When BaMg₂CoH₈ in R-3m is calculated with r2SCAN+rVV10, the ρ is 3.54 g cm⁻³, the E_hull (compound itself excluded from the hull) is 17 meV/atom, the cohesive energy (E_coh) is 2.86 eV/atom and the density of states at the Fermi energy is 0.06 per eV per atom.